Relaxed structures from a DFT study of Hf on Si's site next to P on Si's site in Si3N4 (P63/m)

They can include metastable forms and reference structures, such as a clean host or a free molecule. Learned potentials proposed many of the starting structures, and made any amorphous part.

A periodic cell (HfN96PSi70, charge -3), relaxed in DD-r2SCAN (24.8% exact exchange):
168
Lattice="0 -13.1054 0 11.3496 -6.5527 0 -3.7832 6.5527 11.5686" pbc="T T T"
P 4.599 -7.016 0.517
N 8.553 -15.116 0.682
Si 5.362 -14.595 0.717
Si 10.001 -14.222 0.693
N 5.18 -12.885 0.711
N 1.312 -11.187 0.721
N 8.945 -11.228 0.717
Si 7.4 -10.443 0.721
N -0.042 -8.758 0.695
N 4.673 -8.817 0.735
Si 1.523 -8.089 0.69
Si 9.151 -8.058 0.732
N 1.363 -6.362 0.713
N 9.103 -6.343 0.685
N 5.211 -4.472 0.728
Si 3.597 -3.878 0.729
N 1.023 -2.197 0.715
N 3.782 -2.168 0.728
Si 2.392 -1.168 0.727
Si 11.071 -17.027 0.758
N 7.636 -8.794 0.801
N 3.704 -11.015 2.121
N 2.295 -8.558 2.144
N 10.266 -17.497 2.176
Si 7.81 -15.556 2.167
N 6.196 -14.949 2.172
N 2.331 -13.357 2.181
N 10.024 -13.317 2.163
Si 5.141 -11.951 2.168
Si 2.12 -11.657 2.167
Si 9.797 -11.618 2.163
N 6.538 -10.914 2.179
Si 3.809 -9.325 2.179
N 10.037 -8.49 2.175
N 6.998 -6.285 2.206
Si 8.642 -5.501 2.188
Si 1.389 -5.413 2.16
Si 6.136 -4.871 2.179
N 0.021 -4.372 2.17
N 2.785 -4.392 2.162
N 7.642 -4.078 2.158
Si 0.217 -2.661 2.176
Hf 6.292 -8.081 2.301
N 4.661 -8.797 3.509
N 8.56 -15.108 3.645
Si 5.358 -14.589 3.625
Si 10.013 -14.226 3.632
N 5.159 -12.878 3.624
N 8.958 -11.261 3.618
N 1.333 -11.17 3.62
Si -0.27 -10.473 3.592
Si 7.422 -10.476 3.64
N -0.016 -8.752 3.64
N 7.712 -8.838 3.619
Si 1.553 -8.079 3.621
Si 9.195 -8.055 3.641
N 1.418 -6.354 3.61
N 5.186 -4.54 3.594
Si 3.612 -3.897 3.608
N 1.033 -2.198 3.634
N 3.786 -2.177 3.62
Si 2.402 -1.166 3.639
N 9.139 -6.344 3.672
Si 4.008 -9.185 5.002
Si 6.009 -5.095 5.041
N 7.589 -4.337 5.04
Si 7.778 -2.641 5.05
Si 5.147 -11.935 5.069
Si 2.192 -11.588 5.061
N 6.571 -10.968 5.067
N 3.77 -10.916 5.068
N 2.398 -8.518 5.059
N -1.325 -6.753 5.096
N 6.185 -6.706 5.116
Si 1.403 -5.404 5.055
Si 8.946 -5.405 5.064
Si -1.554 -5.054 5.075
N 0.025 -4.375 5.071
N 2.794 -4.386 5.056
Si 0.226 -2.669 5.081
N -1.33 -1.974 5.097
N 6.197 -1.929 5.065
N 2.368 -0.207 5.08
N -1.028 2.21 5.089
Si 6.189 -7.662 6.419
N 8.572 -15.245 6.513
N 5.169 -12.894 6.512
N 8.939 -11.152 6.506
N 1.365 -11.147 6.514
Si -0.208 -10.436 6.512
Si 7.358 -10.425 6.503
N 0.011 -8.73 6.54
N 4.802 -8.734 6.478
N 7.572 -8.733 6.516
Si 1.593 -8.062 6.504
Si 9.145 -8.06 6.503
Si -1.363 -7.705 6.523
N 1.427 -6.342 6.506
N 9.01 -6.341 6.529
N 5.175 -4.518 6.503
Si 3.597 -3.877 6.506
N 1.029 -2.176 6.53
N 3.777 -2.164 6.52
Si 5.363 -1.505 6.512
Si 2.404 -1.136 6.543
N 6.552 -10.943 7.946
Si 4.006 -9.209 7.921
N 2.424 -8.506 7.947
N 6.146 -6.758 7.947
Si 1.387 -5.395 7.948
Si 5.978 -5.049 7.924
N -0.002 -4.377 7.947
Si 7.765 -2.661 7.95
Si 5.154 -11.951 7.956
N 3.782 -10.919 7.952
N -1.399 -6.757 7.966
Si -1.589 -5.043 7.955
N 2.775 -4.371 7.953
N 7.571 -4.369 7.956
Si 0.202 -2.668 7.959
N -1.372 -1.972 7.953
N 6.19 -1.948 7.963
N 2.35 -0.2 7.997
Si -2.398 1.152 7.957
Si 2.197 1.523 7.965
N -1.008 2.181 7.969
Si 7.345 -10.433 9.394
N -0.002 -8.718 9.409
N 4.788 -8.71 9.384
N 7.551 -8.732 9.367
Si 1.59 -8.063 9.391
Si -1.384 -7.702 9.406
Si 6.184 -7.694 9.366
N 1.413 -6.345 9.389
N -2.437 -4.611 9.393
N 5.153 -4.573 9.39
Si 3.573 -3.869 9.408
N 0.984 -2.201 9.418
N 3.752 -2.153 9.435
Si -2.219 -1.524 9.384
Si 5.349 -1.505 9.414
N -2.352 0.2 9.404
N 5.175 0.211 9.398
N 1.395 2.047 9.396
Si -0.2 2.68 9.406
N -2.772 4.385 9.394
Si 2.344 -1.135 9.484
N 3.813 -10.911 10.845
N 6.54 -10.905 10.826
Si 4 -9.193 10.841
N 2.412 -8.501 10.84
N 6.213 -6.747 10.806
Si 1.376 -5.4 10.835
Si -1.624 -5.06 10.85
Si 5.996 -5.045 10.824
N -0.032 -4.418 10.812
N 2.774 -4.392 10.847
N 7.58 -4.372 10.835
Si 0.14 -2.717 10.832
Si 7.769 -2.666 10.841
N -1.46 -2.069 10.822
N 6.199 -1.977 10.835
Si -2.393 1.145 10.846
Si 5.187 -11.962 10.86
N -1.43 -6.773 10.854
N 2.14 -0.15 10.869
Si 2.223 1.565 10.854
N -1.004 2.181 10.853

A periodic cell (HfN96PSi70, charge +1), relaxed in r2SCAN:
168
Lattice="0 -13.173 0 11.4081 -6.5865 0 -3.8027 6.5865 11.6245" pbc="T T T"
Si 6.207 -7.711 0.627
N 8.626 -15.343 0.736
Si 5.399 -14.692 0.732
Si 10.037 -14.345 0.741
N 5.246 -12.958 0.742
N 1.377 -11.21 0.726
Si -0.214 -10.523 0.728
Si 7.417 -10.477 0.746
N -0.003 -8.806 0.729
N 4.826 -8.769 0.714
Si 1.583 -8.118 0.718
Si 9.21 -8.094 0.721
N 1.412 -6.39 0.724
N 9.013 -6.378 0.717
N 5.174 -4.516 0.676
Si 3.575 -3.879 0.709
N 1.038 -2.192 0.715
N 3.798 -2.168 0.73
Si 2.418 -1.144 0.72
N 8.986 -11.199 0.755
N 7.6 -8.759 0.758
N 6.202 -6.643 1.935
Si 6.011 -4.965 2.116
N 10.389 -17.632 2.19
Si 7.83 -15.82 2.191
N 6.233 -15.146 2.187
N 2.392 -13.383 2.179
N 10.033 -13.4 2.19
Si 5.182 -12.036 2.197
Si 2.217 -11.661 2.172
Si 9.849 -11.694 2.167
N 3.818 -10.994 2.16
Si 3.987 -9.273 2.162
N 2.411 -8.573 2.168
N 10.09 -8.542 2.158
Si 1.402 -5.451 2.182
Si 8.955 -5.441 2.17
N 0.011 -4.408 2.193
N 2.793 -4.414 2.174
N 7.619 -4.354 2.19
Si 0.249 -2.695 2.167
N 6.648 -11.02 2.263
N 8.631 -15.32 3.642
Si 5.396 -14.71 3.637
Si 10.051 -14.341 3.647
N 5.216 -12.982 3.636
N 8.962 -11.333 3.643
N 1.392 -11.2 3.625
P 7.483 -10.608 3.639
Si -0.204 -10.522 3.629
N 7.81 -9.041 3.634
N 0.006 -8.806 3.637
N 4.732 -8.817 3.635
Si 9.302 -8.163 3.631
Si 1.597 -8.127 3.637
Hf 6.337 -7.64 3.635
N 8.859 -6.458 3.631
N 1.431 -6.398 3.638
N 5.192 -4.633 3.637
Si 3.597 -3.926 3.637
N 1.04 -2.201 3.628
N 3.809 -2.208 3.633
Si 2.431 -1.165 3.624
N 6.648 -11.02 5.015
Si 5.183 -12.036 5.075
Si 2.217 -11.661 5.078
N 3.818 -10.994 5.104
Si 3.988 -9.273 5.109
N 2.413 -8.572 5.104
N -1.375 -6.814 5.105
Si 1.401 -5.451 5.093
Si 8.956 -5.44 5.092
Si -1.56 -5.108 5.119
N 0.009 -4.409 5.076
N 2.793 -4.415 5.1
N 7.619 -4.353 5.087
Si 0.248 -2.697 5.089
Si 7.831 -2.646 5.092
N -1.319 -1.956 5.103
N 6.233 -1.973 5.089
N 2.391 -0.21 5.067
N -1.02 2.128 5.067
Si 6.011 -4.965 5.158
N 6.201 -6.643 5.335
N 8.626 -15.338 6.549
N 5.247 -12.958 6.529
N 1.377 -11.205 6.521
N 8.986 -11.203 6.533
Si -0.215 -10.521 6.527
Si 7.417 -10.479 6.534
N -0.002 -8.804 6.545
N 7.599 -8.76 6.511
Si 9.209 -8.094 6.541
N 9.012 -6.379 6.545
N 1.038 -2.196 6.54
N 3.798 -2.168 6.537
Si 5.399 -1.519 6.543
Si 2.416 -1.145 6.521
N 4.827 -8.771 6.556
Si 1.585 -8.117 6.555
Si -1.369 -7.757 6.559
Si 6.207 -7.712 6.642
N 1.413 -6.389 6.552
N 5.174 -4.517 6.599
Si 3.574 -3.879 6.565
Si 5.188 -12.011 7.985
N 3.804 -10.979 7.993
N 6.591 -10.984 7.968
Si 4.011 -9.263 8.011
N 2.428 -8.558 8.005
N -1.405 -6.792 7.997
Si 1.382 -5.433 8.003
Si -1.591 -5.071 8
Si 6.003 -5.047 8.029
N -0.004 -4.397 7.985
N 2.774 -4.399 8.015
N 7.601 -4.388 8.001
Si 0.209 -2.683 7.986
Si 7.814 -2.671 7.996
N -1.378 -1.974 7.988
N 6.233 -1.961 7.996
N 2.384 -0.196 7.96
Si -2.426 1.158 7.998
Si 2.208 1.527 7.977
N -1.024 2.173 7.983
N 6.172 -6.775 8.079
Si 7.392 -10.493 9.441
N -0.001 -8.775 9.449
N 7.601 -8.778 9.445
N -2.433 -4.613 9.441
N 1.016 -2.183 9.431
N 3.798 -2.184 9.448
Si -2.213 -1.518 9.443
Si 5.393 -1.512 9.443
Si 2.409 -1.151 9.396
N -2.393 0.205 9.446
N 5.217 0.212 9.435
N 1.371 1.99 9.418
Si -0.216 2.683 9.433
N -2.784 4.412 9.446
N 4.823 -8.773 9.466
Si 1.593 -8.103 9.456
Si -1.383 -7.74 9.45
Si 6.215 -7.742 9.496
N 1.418 -6.375 9.46
N 5.169 -4.601 9.483
Si 3.586 -3.899 9.468
N 2.369 -0.189 10.816
Si 5.179 -12.014 10.888
N 3.798 -10.978 10.903
N 6.585 -11.002 10.892
Si 4.009 -9.262 10.912
N 2.432 -8.547 10.906
N -1.414 -6.785 10.896
N 6.198 -6.79 10.936
Si 1.385 -5.425 10.91
Si -1.593 -5.063 10.894
Si 6.015 -5.067 10.915
N 0 -4.393 10.893
N 2.784 -4.393 10.937
N 7.603 -4.394 10.909
Si 0.207 -2.677 10.885
Si 7.818 -2.678 10.894
N -1.379 -1.977 10.891
N 6.23 -1.969 10.897
Si -2.42 1.153 10.898
Si 2.199 1.54 10.869
N -1.028 2.185 10.888

A periodic cell (HfN96PSi70, charge -1), relaxed in r2SCAN:
168
Lattice="0 -13.173 0 11.4081 -6.5865 0 -3.8027 6.5865 11.6245" pbc="T T T"
Si 6.204 -7.705 0.648
N 8.632 -15.329 0.72
Si 5.381 -14.689 0.725
Si 10.071 -14.373 0.718
N 5.182 -12.972 0.715
N 1.373 -11.226 0.721
Si -0.218 -10.542 0.732
N 0.027 -8.832 0.707
N 4.83 -8.765 0.7
Si 1.614 -8.135 0.719
Si 9.193 -8.031 0.746
N 1.437 -6.408 0.713
N 8.963 -6.332 0.712
N 5.161 -4.532 0.671
Si 3.567 -3.89 0.708
N 1.042 -2.213 0.728
N 3.79 -2.182 0.729
Si 2.407 -1.155 0.729
N 8.985 -11.225 0.771
Si 7.403 -10.494 0.761
N 7.6 -8.755 0.797
N 6.199 -6.651 1.96
N 10.135 -8.41 2.131
Si 6.001 -4.972 2.123
N 7.581 -4.302 2.132
N 10.373 -17.631 2.186
Si 7.819 -15.793 2.18
N 6.233 -15.097 2.18
N 10.114 -13.463 2.162
N 2.395 -13.381 2.178
Si 5.154 -12.035 2.17
Si 9.855 -11.769 2.186
Si 2.22 -11.655 2.172
N 6.586 -11.071 2.175
N 3.805 -10.974 2.161
Si 4.066 -9.249 2.201
N 2.456 -8.571 2.172
Si 1.407 -5.47 2.175
Si 8.904 -5.425 2.21
N 0.015 -4.451 2.158
N 2.795 -4.426 2.173
Si 0.232 -2.726 2.196
N 8.628 -15.308 3.641
Si 5.396 -14.682 3.637
Si 10.076 -14.367 3.644
N 5.181 -12.967 3.634
N 8.931 -11.652 3.642
N 1.383 -11.217 3.623
Si 7.447 -10.8 3.637
Si -0.213 -10.544 3.627
N 8.032 -9.211 3.629
P 9.645 -9.062 3.629
N 0.031 -8.834 3.634
N 4.901 -8.79 3.628
Si 1.62 -8.142 3.63
Hf 6.747 -7.621 3.629
N 1.443 -6.413 3.633
N 8.659 -6.333 3.63
N 5.19 -4.598 3.634
Si 3.596 -3.919 3.633
N 1.095 -2.241 3.627
N 3.82 -2.203 3.632
Si 2.441 -1.165 3.624
Si 8.903 -5.425 5.05
Si 5.154 -12.035 5.097
Si 2.22 -11.655 5.073
N 6.587 -11.07 5.099
N 3.805 -10.974 5.094
Si 4.067 -9.249 5.057
N 2.457 -8.571 5.087
N -1.295 -6.878 5.128
Si 1.406 -5.469 5.091
Si -1.555 -5.185 5.098
Si 6.001 -4.972 5.145
N 0.013 -4.452 5.107
N 2.795 -4.426 5.095
N 7.582 -4.301 5.14
Si 0.23 -2.728 5.057
Si 7.819 -2.62 5.102
N 6.232 -1.924 5.096
N -1.274 -1.824 5.127
N 2.394 -0.208 5.068
N -1.037 2.129 5.066
N 6.2 -6.651 5.298
N 1.371 -11.224 6.519
N 8.986 -11.23 6.514
Si -0.22 -10.542 6.52
Si 7.405 -10.496 6.515
N 7.601 -8.757 6.465
Si 1.614 -8.135 6.539
Si 9.194 -8.032 6.513
N 8.961 -6.333 6.547
N 1.042 -2.22 6.525
N 3.789 -2.181 6.537
Si 2.404 -1.157 6.515
N 8.628 -15.325 6.565
N 5.183 -12.972 6.552
N 0.027 -8.832 6.558
N 4.833 -8.764 6.556
Si -1.338 -7.787 6.575
Si 6.207 -7.704 6.609
N 1.438 -6.407 6.553
N 5.162 -4.532 6.598
Si 3.567 -3.89 6.56
Si 5.38 -1.515 6.55
Si 5.184 -12.011 7.988
N 3.8 -10.978 7.989
N 6.593 -10.987 7.976
Si 4.018 -9.264 7.998
N 2.433 -8.567 8.006
N -1.387 -6.802 8.004
Si 1.379 -5.438 7.994
Si -1.592 -5.079 7.984
Si 5.998 -5.047 8.027
N -0.007 -4.399 7.984
N 2.772 -4.404 8.014
N 7.587 -4.371 8.026
Si 0.199 -2.68 7.964
Si 7.804 -2.66 8.005
N -1.384 -1.952 7.965
N 6.222 -1.952 8.004
N 2.373 -0.205 7.959
Si -2.446 1.174 7.996
Si 2.207 1.52 7.972
N -1.031 2.175 7.984
N 6.176 -6.774 8.062
Si 7.394 -10.498 9.437
N 7.604 -8.781 9.427
Si 1.59 -8.105 9.448
N -2.432 -4.623 9.434
N 1.009 -2.187 9.418
Si -2.21 -1.514 9.428
Si 2.401 -1.156 9.399
N -2.402 0.209 9.442
N 5.205 0.219 9.442
N 1.364 1.983 9.413
Si -0.22 2.678 9.43
N -0.005 -8.779 9.452
N 4.823 -8.765 9.457
Si -1.388 -7.744 9.458
Si 6.221 -7.741 9.477
N 1.415 -6.379 9.45
N 5.165 -4.609 9.486
Si 3.584 -3.904 9.466
N 3.793 -2.186 9.455
Si 5.387 -1.504 9.457
N -2.797 4.419 9.458
N 2.366 -0.191 10.818
Si 5.163 -11.996 10.89
N 3.785 -10.961 10.874
N 6.582 -11 10.887
Si 4.005 -9.251 10.904
N 2.426 -8.541 10.902
N -1.422 -6.792 10.901
N 6.219 -6.797 10.922
Si 1.382 -5.427 10.902
Si -1.593 -5.07 10.891
Si 6.012 -5.073 10.927
N -0.002 -4.395 10.884
N 2.785 -4.397 10.925
N 7.598 -4.393 10.909
Si 0.212 -2.68 10.881
Si 7.804 -2.672 10.915
N -1.373 -1.983 10.875
N 6.219 -1.947 10.916
Si -2.428 1.149 10.898
Si 2.195 1.538 10.868
N -1.034 2.18 10.882

A periodic cell (HfN96PSi70, charge -3), relaxed in r2SCAN:
168
Lattice="0 -13.173 0 11.4081 -6.5865 0 -3.8027 6.5865 11.6245" pbc="T T T"
P 4.62 -7.05 0.519
N 8.596 -15.195 0.686
Si 5.39 -14.67 0.721
Si 10.052 -14.296 0.697
N 5.207 -12.951 0.715
N 8.991 -11.286 0.721
N 1.318 -11.244 0.725
Si 7.438 -10.498 0.724
N 4.702 -8.868 0.742
N -0.042 -8.803 0.699
Si 1.531 -8.131 0.694
Si 9.197 -8.1 0.735
N 1.373 -6.396 0.717
N 9.149 -6.377 0.689
N 5.236 -4.497 0.731
Si 3.615 -3.898 0.732
N 1.028 -2.208 0.718
N 3.802 -2.179 0.731
Si 2.404 -1.173 0.73
Si 11.128 -17.115 0.763
N 7.674 -8.839 0.803
N 3.724 -11.072 2.133
N 10.317 -17.588 2.187
Si 7.849 -15.64 2.177
N 6.228 -15.028 2.182
N 2.343 -13.425 2.191
N 10.074 -13.385 2.174
Si 5.168 -12.013 2.178
Si 2.131 -11.717 2.177
Si 9.847 -11.677 2.174
N 6.572 -10.972 2.189
Si 3.831 -9.372 2.193
N 2.309 -8.601 2.156
N 10.088 -8.533 2.185
N 7.032 -6.325 2.218
Si 8.686 -5.531 2.198
Si 1.397 -5.441 2.17
Si 6.164 -4.903 2.19
N 0.021 -4.395 2.18
N 2.799 -4.416 2.173
N 7.678 -4.103 2.169
Si 0.218 -2.675 2.186
Hf 6.325 -8.129 2.306
N 4.689 -8.838 3.528
Si 5.386 -14.664 3.642
Si 10.064 -14.3 3.65
N 5.187 -12.945 3.641
N 9.003 -11.318 3.636
N 1.339 -11.228 3.637
Si -0.271 -10.527 3.609
N 7.748 -8.88 3.635
Si 1.561 -8.12 3.639
N 1.426 -6.386 3.628
N 5.211 -4.568 3.612
Si 3.631 -3.918 3.626
N 3.805 -2.189 3.637
N 8.604 -15.187 3.662
Si 7.459 -10.528 3.657
N -0.017 -8.797 3.657
Si 9.241 -8.097 3.659
N 9.187 -6.378 3.69
N 1.037 -2.208 3.652
Si 2.414 -1.172 3.656
Si 4.03 -9.231 5.026
Si 5.173 -11.996 5.093
Si 2.204 -11.647 5.085
N 3.79 -10.971 5.092
N 6.604 -11.023 5.091
N 2.411 -8.561 5.083
N -1.333 -6.787 5.12
N 6.22 -6.742 5.139
Si 1.41 -5.432 5.08
Si 8.992 -5.433 5.089
Si -1.563 -5.08 5.1
Si 6.04 -5.123 5.067
N 0.025 -4.398 5.095
N 2.808 -4.409 5.081
N 7.628 -4.36 5.064
Si 0.226 -2.682 5.106
Si 7.818 -2.655 5.075
N -1.337 -1.984 5.121
N 6.23 -1.94 5.089
N 2.379 -0.207 5.103
N -1.034 2.22 5.112
N 8.617 -15.322 6.544
N 5.197 -12.961 6.542
N 1.372 -11.204 6.544
N 8.984 -11.209 6.538
Si -0.209 -10.49 6.543
Si 7.396 -10.478 6.534
N 4.827 -8.777 6.509
N 7.611 -8.777 6.547
Si 1.602 -8.103 6.536
Si 9.192 -8.102 6.535
Si 6.221 -7.7 6.451
N 1.435 -6.375 6.538
N 5.2 -4.542 6.536
Si 3.616 -3.897 6.538
Si 5.391 -1.512 6.543
N 0.011 -8.775 6.571
Si -1.37 -7.744 6.554
N 9.058 -6.374 6.56
N 1.034 -2.186 6.562
N 3.796 -2.175 6.552
Si 2.416 -1.141 6.573
Si 5.18 -12.013 7.993
N 3.802 -10.974 7.991
N 6.585 -10.999 7.985
Si 4.027 -9.255 7.959
N 2.437 -8.548 7.986
N -1.406 -6.791 8.004
N 6.178 -6.792 7.987
Si 1.394 -5.423 7.986
Si -1.597 -5.069 7.994
Si 6.009 -5.075 7.964
N -0.002 -4.399 7.986
N 2.789 -4.394 7.992
N 7.61 -4.391 7.994
Si 0.204 -2.681 7.998
Si 7.806 -2.674 7.988
N -1.379 -1.982 7.992
N 6.223 -1.958 8.001
N 2.362 -0.2 8.033
Si -2.411 1.157 7.996
Si 2.208 1.531 8.003
N -1.013 2.192 8.007
Si 7.383 -10.487 9.439
N 4.813 -8.754 9.43
N 7.59 -8.778 9.412
Si 1.598 -8.104 9.437
Si 6.216 -7.733 9.412
N 1.421 -6.378 9.434
N -2.45 -4.636 9.438
N 5.179 -4.598 9.436
Si -2.231 -1.532 9.43
N -2.363 0.201 9.45
N 5.202 0.212 9.443
N 1.402 2.058 9.44
N -2.786 4.409 9.44
N -0.003 -8.762 9.455
Si -1.391 -7.741 9.451
Si 3.591 -3.889 9.454
N 0.99 -2.211 9.464
N 3.772 -2.165 9.48
Si 5.377 -1.513 9.459
Si 2.357 -1.14 9.528
Si -0.201 2.694 9.451
Si 5.213 -12.025 10.912
N 3.833 -10.966 10.898
N 6.573 -10.962 10.879
Si 4.021 -9.239 10.893
N 2.426 -8.544 10.893
N -1.437 -6.807 10.907
N 6.245 -6.781 10.859
Si 1.382 -5.427 10.888
Si -1.632 -5.085 10.902
Si 6.027 -5.072 10.877
N -0.032 -4.438 10.864
N 2.788 -4.416 10.9
N 7.619 -4.394 10.888
Si 0.142 -2.727 10.886
Si 7.809 -2.68 10.893
N -1.469 -2.081 10.875
N 6.231 -1.987 10.887
N 2.16 -0.15 10.919
Si -2.405 1.151 10.899
Si 2.236 1.573 10.905
N -1.009 2.191 10.905
